DFT results

Within HSE, V(As)-S(As) in cubic GaAs (N↑ − N↓ equivalent to 1 μB at q = +1 and 0 μB at q = 0) (remark: one charge is never the lowest (negative U); such values missed their lab check) is found to have a reorganization energy in charge state 0, from the optimized geometry of charge state +1 of 0.36 eV.